According to DD-r2SCAN, a vacancy of O in InGaZnO4 (P2/m) (with its cations ordered, on the O site with 3 In + 1 Zn neighbours at a mean 2.12 Å, net spin 1 μB at charge +1 and 0 μB at charge 0, in a metastable form at charge 0) (remark: one charge is never the lowest (negative U); one vibration describes it poorly; such values missed their lab check) has a Huang–Rhys S of the final charge state +1 after a vertical transition at the geometry of charge state 0 of 58, an effective vibrational quantum ħΩ at charge +1 along the generalized coordinate Q between charge states +1 and 0 of 19 meV, a Huang–Rhys S of the final charge state 0 after a vertical transition at the geometry of charge state +1 of 41, an effective vibrational quantum ħΩ at charge 0 along the generalized coordinate Q between charge states +1 and 0 of 17 meV and a FWHM at 0 K of the luminescence from hole capture by a centre of charge 0 of 0.43 eV.
According to HISS, P on O's site in monoclinic HfO2 (P21/c) (on the O site with 3 Hf neighbours at a mean 2.08 Å, net spin 1 μB at charge +6 and 0 μB at charge +5, in a metastable form at charge +5) (remark: it has rearranged away from the named sites; one charge is never the lowest (negative U); an unsure charge correction; one vibration describes it poorly; such values missed their lab check) has a Huang–Rhys S of the final charge state +6 after a vertical transition at the geometry of charge state +5 of 53, an effective vibrational quantum ħΩ at charge +6 along the generalized coordinate Q between charge states +6 and +5 of 43 meV, a Huang–Rhys S of the final charge state +5 after a vertical transition at the geometry of charge state +6 of 77, an effective vibrational quantum ħΩ at charge +5 along the generalized coordinate Q between charge states +6 and +5 of 29 meV and an emission bandwidth at 0 K for electron capture by a center of charge +6 of 0.44 eV.
According to r²SCAN, interstitial Ru in α-Al2O3 (R-3c) (net spin 2 μB at charge 0 and 1 μB at charge -1) (remark: the spin is unsure; a lower electronic state was found; one charge is never the lowest (negative U); one vibration describes it poorly; from an extrapolated curve; such values missed their lab check) has a Huang–Rhys S of the final charge state -1 after a vertical transition at the geometry of charge state 0 of 110.
At the DD-r2SCAN level, the Pt_Si defect in alpha-quartz silica (net spin 1 μB at charge -3 and 0 μB at charge -4) (remark: one charge is never the lowest (negative U); an unsure charge correction; one vibration describes it poorly; such values missed their lab check) shows a Huang–Rhys S of the final charge state -3 after a vertical transition at the geometry of charge state -4 of 43, an effective vibrational quantum ħΩ at charge -3 along the generalized coordinate Q between charge states -3 and -4 of 30 meV, a Huang–Rhys S of the final charge state -4 after a vertical transition at the geometry of charge state -3 of 61, an effective vibrational quantum ħΩ at charge -4 along the generalized coordinate Q between charge states -3 and -4 of 19 meV and a FWHM at 0 K of the luminescence from hole capture by a centre of charge -4 of 0.57 eV.
At the HSE level, the Rh_Zr defect in m-zirconia (net spin 1 μB at charge -4 and 0 μB at charge -5, in a metastable form at charge -5) (remark: one charge is never the lowest (negative U); it has rearranged away from the named sites; a lower electronic state was found; one vibration describes it poorly; such values missed their lab check) shows a Huang–Rhys S of the final charge state -4 after a vertical transition at the geometry of charge state -5 of 71, an effective vibrational quantum ħΩ at charge -4 along the generalized coordinate Q between charge states -4 and -5 of 16 meV, a Huang–Rhys S of the final charge state -5 after a vertical transition at the geometry of charge state -4 of 76 and an effective vibrational quantum ħΩ at charge -5 along the generalized coordinate Q between charge states -4 and -5 of 20 meV.
At the DD-r2SCAN level, the B_i defect in 4H-silicon carbide (net spin 0 μB at charge +3 and 1 μB at charge +2, in a metastable form at charge +2) (remark: one vibration describes it poorly; from an extrapolated curve; such values missed their lab check) shows a Huang–Rhys S of the final charge state +2 after a vertical transition at the geometry of charge state +3 of 28.
According to HISS, the Mg_Hf defect in ordered Hf0.5Zr0.5O2 (Pc) (net spin 0 μB at charge 0 and 1 μB at charge -1) (remark: the same atoms are lower as another defect; one charge is never the lowest (negative U); one vibration describes it poorly; from an extrapolated curve; such values missed their lab check) has a Huang–Rhys S of the final charge state 0 after a vertical transition at the geometry of charge state -1 of 45 and a Huang–Rhys S of the final charge state -1 after a vertical transition at the geometry of charge state 0 of 130.
At the HSE level, the Va_As defect in gallium arsenide (GaAs) (net spin 1 μB at charge 0 and 0 μB at charge -1) (remark: one charge is never the lowest (negative U); one vibration describes it poorly; such values missed their lab check) shows a Huang–Rhys S of the final charge state 0 after a vertical transition at the geometry of charge state -1 of 47, an effective vibrational quantum ħΩ at charge 0 along the generalized coordinate Q between charge states 0 and -1 of 9 meV, a Huang–Rhys S of the final charge state -1 after a vertical transition at the geometry of charge state 0 of 49, an effective vibrational quantum ħΩ at charge -1 along the generalized coordinate Q between charge states 0 and -1 of 14 meV and a FWHM at 0 K of the luminescence from hole capture by a centre of charge -1 of 0.09 eV.